r2SCAN gives Ra$_{2}$EuNbO$_{6}$ [Fm$\bar{3}$m, cubic] an electron effective mass m$_{n}$* (density of states) of 21 mₑ, a conduction-band effective DOS at room temperature of 2.5e+21 cm⁻³, a separation between the lowest conduction band and the next one of the same spin of 2.30 eV, a hole effective mass of 7.0 mₑ, a hole DOS effective mass of 5.8 mₑ and a N$_{v}$ at room temperature of 3.5e+20 cm⁻³.

r2SCAN+rVV10 predicts that CsTlPuSe3 [P21/m] has an electron effective mass m$_{n}$* (density of states) of 13 mₑ, a conduction-band effective DOS at room temperature of 1.1e+21 cm⁻³, a separation between the lowest conduction band and the next one of the same spin of 0.00 eV, a hole effective mass of 3.9 mₑ, a hole DOS effective mass of 2.4 mₑ and a N$_{v}$ at room temperature of 9.3e+19 cm⁻³.

r2SCAN predicts that KCo$_{5}$S$_{8}$ [C2/m, monoclinic] has an electron effective mass m$_{n}$* (density of states) of 5.3 mₑ, a conduction-band effective DOS at room temperature of 3.1e+20 cm⁻³, an E$_{CB2}$ − E$_{CB1}$ of 0.12 eV, a hole effective mass of 1.5 mₑ, a hole DOS effective mass of 3.4 mₑ and a N$_{v}$ at room temperature of 1.6e+20 cm⁻³.

r2SCAN predicts that SrYb(OH)$_{2}$Br$_{2}$ [P3m1, trigonal] has an electron effective mass m$_{n}$* (density of states) of 0.40 mₑ, a conduction-band effective DOS at room temperature of 6.4e+18 cm⁻³, an E$_{CB2}$ − E$_{CB1}$ of 1.07 eV and an E(VB) − E(VB−1) of 0.00 eV.

r2SCAN+U predicts that CaLaMo2O6 [Pm] has an electron effective mass m$_{n}$* (density of states) of 5.9 mₑ, a conduction-band effective DOS at room temperature of 3.6e+20 cm⁻³, a separation between the lowest conduction band and the next one of the same spin of 0.00 eV, a hole effective mass of 6.1 mₑ, a hole DOS effective mass of 16 mₑ and a N$_{v}$ at room temperature of 1.6e+21 cm⁻³.

r2SCAN+rVV10 predicts that ordered Na$_{0.75}$Li$_{0.25}$I [Cmmm, orthorhombic] has an electron effective mass m$_{n}$* (density of states) of 0.29 mₑ, a conduction-band effective DOS at room temperature of 3.9e+18 cm⁻³, an E$_{CB2}$ − E$_{CB1}$ of 0.52 eV, a hole effective mass of 1.6 mₑ, a hole DOS effective mass of 4.5 mₑ and a N$_{v}$ at room temperature of 2.4e+20 cm⁻³.

r2SCAN predicts that Rb$_{2}$TeF$_{7}$ [C2/c, monoclinic] has an electron effective mass m$_{n}$* (density of states) of 12 mₑ, a conduction-band effective DOS at room temperature of 1e+21 cm⁻³, a separation between the lowest conduction band and the next one of the same spin of 4.24 eV, a hole effective mass of 14 mₑ, a hole DOS effective mass of 17 mₑ and a N$_{v}$ at room temperature of 1.8e+21 cm⁻³.

r2SCAN gives LiBiS$_{2}$ [R$\bar{3}$m, rhombohedral] an electron effective mass m$_{n}$* (density of states) of 0.76 mₑ, a conduction-band effective DOS at room temperature of 1.7e+19 cm⁻³, an E$_{CB2}$ − E$_{CB1}$ of 0.93 eV, a hole effective mass of 1.0 mₑ, a hole DOS effective mass of 1.8 mₑ and a N$_{v}$ at room temperature of 6.2e+19 cm⁻³.

r2SCAN+rVV10 gives K$_{3}$Sb$_{2}$Cl$_{9}$ [P$\bar{3}$m1, trigonal] an electron effective mass m$_{n}$* (density of states) of 2.3 mₑ, a conduction-band effective DOS at room temperature of 8.9e+19 cm⁻³, an E$_{CB2}$ − E$_{CB1}$ of 0.00 eV, a hole effective mass of 0.85 mₑ, a hole DOS effective mass of 1.2 mₑ and a N$_{v}$ at room temperature of 3.1e+19 cm⁻³.

r2SCAN gives layered perovskite KLaTiO$_{4}$ an electron effective mass m$_{n}$* (density of states) of 2.4 mₑ, a conduction-band effective DOS at room temperature of 9.2e+19 cm⁻³, an E$_{CB2}$ − E$_{CB1}$ of 0.00 eV, a hole effective mass of 8.1 mₑ, a hole DOS effective mass of 16 mₑ and a N$_{v}$ at room temperature of 1.6e+21 cm⁻³.

r2SCAN predicts that Cs2TlYbF6 [Fm-3m] has an electron effective mass m$_{n}$* (density of states) of 17 mₑ, a conduction-band effective DOS at room temperature of 1.8e+21 cm⁻³, a separation between the lowest conduction band and the next one of the same spin of 3.92 eV, an energy separation to the opposite-spin conduction band minimum of 3.94 eV, a hole effective mass of 2.6 mₑ and a hole DOS effective mass of 2.9 mₑ.

r2SCAN gives NaIrF6 [C2/m] an electron effective mass m$_{n}$* (density of states) of 20 mₑ, a conduction-band effective DOS at room temperature of 2.2e+21 cm⁻³, a separation between the lowest conduction band and the next one of the same spin of 0.00 eV, a hole DOS effective mass of 25 mₑ, a N$_{v}$ at room temperature of 3.1e+21 cm⁻³ and an energy offset ΔE to the next same-spin valence band of 0.00 eV.